Within SevenNet-l3i5 (machine-learned potential), a neutral Se-site vacancy (6-fold site) in rhombohedral Sb2Se3 (space group R-3m) (35-atom simulation cell, Se-rich chemical potentials) (remark: doubtful: it includes the strain energy of another functional's geometry) is found to have an energy of formation of 1.1 eV. The (100) surface of Cu2As (space group P4/nmm) (9.6 Å film) was studied in DFT (PBE), where its average DOS within approximately ±0.2 eV of the Fermi level equals 0.326 states/eV per atom. Within DFT (PBE), beta-Ge3N4 (space group P63/m) is found to have a cell parameter a of 8.127 Å, a unit-cell parameter c of 3.113 Å, a crystal density of 5.108 g/cm³, a ⟨dNN⟩ of 1.853 Å and a shortest interatomic distance of 1.852 Å. Experimentally, it has a = 8.028, c = 3.077 Å (β). Experimentally, Ge3N4 (hexagonal) has a density of 5.25 g/cm³ (powder, 298 K). A 2D sheet of PtZrSe4 was studied in PBE0@PBE, where its E_vac − E_VBM equals 6.3 eV. The (11-20) surface plane of Si5C (space group P3m1) (film 5.4 angstroms in thickness) was studied in DFT (PBEsol) (remark: doubtful: it includes the strain energy of another functional's geometry), where its surface energy γ equals 1.0 J/m2. Within DFT (PBEsol), ordered HgSe0.25Te0.75 (space group Pmm2) is found to have a B0 of 44 GPa. Pb3Sn (space group P3m1) was studied in PET-OMAD-S (machine-learned potential), where its atomic volume equals 40 Å³/atom. Within DFT (PBE), a substitutional Pt atom (site 1 of 2) in 4H-Ag (space group P63/mmc) (2.78% Pt doping) is found to have a cell parameter a of 2.933 Å, a unit-cell parameter c of 9.544 Å, a mean dopant-site bond length (CN = 12) of 2.909 Å and a volumetric strain based on volume per atom of -0.372 %.